Calculated properties

TiPt, thin (110)-oriented layer, ca. 8 Å thick, outermost platinum exchanged for gold / DFT (PBEsol) / work function: 4.33 eV